| crystal | space group | theory | longitudinal speed of sound in a polycrystal [km/s] | transverse speed of sound in a polycrystal [km/s] | elastic Debye temperature [K] |
|---|---|---|---|---|---|
| cubic Sr2RuH6 | Fm-3m | PET-OMAD-S (machine-learned potential) | 4.479 | 2.613 | 378.9 |
| cubic NbV4W | F-43m | MACE-MPA-0 (machine-learned potential) | 6.174 | 3.267 | 442.6 |